Calculated properties

N12 predicts that the (100) surface of Y2Pt2Sn intermetallic (P4/mbm, tetragonal) (t_film = 11.4 Å) has a workfunction of 2.90 eV.

BEEF-vdW predicts that a film with its surfaces parallel to the (100) planes of ScNiSn intermetallic (thickness ≈ 10 Å, Si substituted for the outermost Sn) has a workfunction of 4.49 eV.

PBEsol predicts that the (100) surface of yttrium osmium silicide (YOs2Si2) (I4/mmm, tetragonal) (t_film = 4.1 Å) has a workfunction of 4.52 eV.

HSE06 gives ordered In0.25Ga0.75As0.25Sb0.75(010) surface (Cm, monoclinic) (t_film = 8.3 Å) a workfunction of 4.46 eV.

r2SCAN predicts that the (100) surface of NbCo3 intermetallic (Pmmn, orthorhombic) (t_film = 8.2 Å) has a workfunction of 4.63 eV.

LDA gives the (10-10) surface of Sc4IrCu2Al intermetallic (R-3m, rhombohedral) (t_film = 4.0 Å) a workfunction of 2.86 eV.

optB88-vdW predicts that an ultrathin sheet of palladium tin telluride (Pd5SnTe2) (I4/mmm, tetragonal) (1L) (remark: doubtful) has a workfunction of 4.32 eV.

HSE06 predicts that the (110) surface of strontium nickel phosphide (SrNi4P2) (Cmmm, orthorhombic) (t_film = 14.9 Å) has a workfunction of 4.48 eV.

optB88-vdW predicts that the (010) surface of YScMn2CSi2 (Cm) (7.4 Å film) has a workfunction of 3.75 eV.

HSE06 predicts that the (11-20) surface of PdNiIn2Bi intermetallic (P3m1, trigonal) (t_film = 6.7 Å) has a workfunction of 4.20 eV.

PBEsol predicts that the (10-10) surface of rhodium aluminum germanide (RhAl6Ge2) (P-62m, hexagonal) (t_film = 5.8 Å) has a workfunction of 4.28 eV.

r2SCAN gives the (100) surface of Au3Ag5 intermetallic (I-4m2, tetragonal) (t_film = 4.1 Å) a workfunction of 4.66 eV.